Computed values

formula; symmetry; case; theory; ionization potential [eV]; observed
monoclinic CsV3O8 (cesium trivanadate); P21/m; (0 0 1) surface plane; r2SCAN+U; 5.8; -
(10-11)-oriented α-quartz silicon dioxide surface; P3121; -; DFT-r2SCAN; 8.3; SiO2 (amorphous): ionisation energy = 9.4 eV
Hg2Ta2O7; Fd-3m; (211) surface; DFT-r2SCAN; 7.5; -
trigonal Si2Te3 (disilicon tritelluride); P-3; (0001) surface plane; DFT-r2SCAN; 5.4; -
(10-14)-oriented rhombohedral ZnNi(BO3)2 surface; R-3; spin polarisation off; r2SCAN+U; 7.7; -
(0 0 1)-oriented monoclinic InSbS3 surface; P21/m; -; r2SCAN+rVV10; 6.1; -
(0001)-oriented rhombohedral SnSb2Te4 surface; R-3m; -; r2SCAN+rVV10; 5.1; -
(0 1 0)-oriented monoclinic Ag2Cd2GaAsTe6 surface; Cm; -; DFT-r2SCAN; 5.2; -
(10-10)-oriented hexagonal yttrium orthoaluminate surface; -; -; DFT-r2SCAN; 5.5; -
tetragonal CsLiWO4 (caesium lithium tungstate); I-4; (1 0 0) surface plane; DFT-r2SCAN; 7.0; -
BaBi2O4; R-3m; (0001) surface; r2SCAN+rVV10; 4.7; -
tetragonal ZnMoO4 (zinc molybdate); I-4; (1 0 0) surface plane; DFT-r2SCAN; 8.4; -
(1 1 -2)-oriented triclinic Ca4ZrTi3Si4O20 surface; P-1; -; DFT-r2SCAN; 6.7; -
(0 0 1)-oriented monoclinic HgCd2ZnSb4 surface; P21; -; DFT-r2SCAN; 4.5; -
(1 0 1)-oriented tetragonal Ba3Bi2O6 surface; I4/mmm; -; DFT-r2SCAN; 2.9; -
tetragonal MoO (molybdenum monoxide); P42/mmc; (1 0 1) surface plane; r2SCAN+U; 4.3; -
(01-11)-oriented trigonal BaMg2Bi2 surface; P-3m1; -; DFT-r2SCAN; 3.8; -
(10-10)-oriented trigonal Se9S surface; P3121; -; r2SCAN+rVV10; 5.4; -
CdGeS2; R-3m; (11-26) surface; r2SCAN+rVV10; 5.2; -
(0 1 0)-oriented orthorhombic Mg2GaAlO5 surface; Ima2; -; DFT-r2SCAN; 7.0; -
nordenskiöldine (CaSn(BO3)2); -; (01-12) surface plane; DFT-r2SCAN; 7.7; -
Ba3Sn2SbO9; P-3m1; (0001) surface; DFT-r2SCAN; 4.3; -
MgCd2As2; I41/acd; (112) surface; r2SCAN+rVV10; 4.5; -
(1 0 0)-oriented triclinic BaLa2Th(BO3)4 surface; P-1; -; DFT-r2SCAN; 5.9; -
(11-20)-oriented rhombohedral CdZn4S5 surface; R3m; -; DFT-r2SCAN; 6.3; -
(11-20)-oriented rhombohedral Mg2Cd2SeS3 surface; R3m; -; DFT-r2SCAN; 6.1; -
(1 1 -1)-oriented baddeleyite-type niobium oxynitride surface; P21/c; -; r2SCAN+rVV10; 6.6; -
(11-20)-oriented rhombohedral Cu3WSbTe3 surface; R3m; -; DFT-r2SCAN; 4.2; -
cubic AlCl3 (aluminium chloride); I4132; (3 1 0) surface plane; DFT-r2SCAN; 8.3; -
(0 1 0)-oriented orthorhombic CoBO3 surface; Ama2; -; DFT-r2SCAN; 7.4; -
(11-20)-oriented rhombohedral Be10O7N2 surface; R3m; -; DFT-r2SCAN; 5.5; -
(1 0 0)-oriented orthorhombic RbCuCdTe2 surface; Pnma; -; r2SCAN+rVV10; 3.2; -